Calculated properties

We ran BLYP on Au<sub>4</sub>Nb<sub>3</sub>TaLa<sub>2</sub> (space group C222) (on the lattice of La2TaNb3Ir4) and found that its density of states within about 0.2 eV of the Fermi energy is 1.373 states/eV per atom.
When LaPd2Al (space group Pmmn) (on the lattice of SrPd2Al) is calculated with r2SCAN+rVV10 (remark: doubtful), the density of states within about 0.2 eV of the Fermi energy is 0.567 states/eV per atom.
We ran LDA (VWN) on Ag<sub>5</sub>Ni (space group Cmmm) (-0.75% biaxial strain in the (001) plane) and found that its density of states within about 0.2 eV of the Fermi energy is 0.398 states/eV per atom.
We ran r2SCAN+SOC on In<sub>2</sub>PSb (space group R3m) (at 1.5 GPa) and found that its density of states within about 0.2 eV of the Fermi energy is 0.021 states/eV per atom.
We ran r2SCAN+rVV10 on Cu<sub>3</sub>NiY<sub>4</sub> (space group P4/mmm) and found that its density of states within about 0.2 eV of the Fermi energy is 0.664 states/eV per atom.
When Zr<sub>3</sub>Mg (space group P6<sub>3</sub>/mmc) is calculated with PBEsol (remark: doubtful: the average over energy may be far from the value at the Fermi level itself, and can even change the other way), the density of states within about 0.2 eV of the Fermi energy is 1.219 states/eV per atom.
We ran r2SCAN on Y<sub>4</sub>CNS<sub>2</sub> (space group P2/m) and found that its density of states within about 0.2 eV of the Fermi energy is 0.212 states/eV per atom.
We ran r2SCAN on PtY<sub>2</sub>P (space group Amm2) and found that its density of states within about 0.2 eV of the Fermi energy is 0.393 states/eV per atom, its average Fermi velocity is 4.619 10⁵ m/s, its Drude plasma energy ħω_p averaged over directions is 3.518 eV and its product of resistivity and electron mean free path, averaged over directions is 22.42 10⁻¹⁶ Ω m².
We ran HISS on TaV3Mo4 (space group Pmmm) and found that its density of states within about 0.2 eV of the Fermi energy is 0.596 states/eV per atom.
When Ga<sub>4</sub>BSb<sub>5</sub> (space group R3m) is calculated with r2SCAN, the density of states within about 0.2 eV of the Fermi energy is 0.029 states/eV per atom.
When YNi (space group Cmcm) is calculated with r2SCAN+rVV10, the density of states within about 0.2 eV of the Fermi energy is 0.712 states/eV per atom and the average Fermi velocity is 3.910 10⁵ m/s.
We ran r2SCAN on AlZnAu<sub>2</sub>Li (space group P3m1) and found that its density of states within about 0.2 eV of the Fermi energy is 0.314 states/eV per atom, its Drude plasma energy ħω_p averaged over directions is 7.102 eV, its ab-plane unscreened plasma frequency is 6.786 eV, its ħω_p,c is 7.694 eV, its product of resistivity and electron mean free path, averaged over directions is 10.25 10⁻¹⁶ Ω m² and its ρλ perpendicular to the c-axis is 11.37 10⁻¹⁶ Ω m².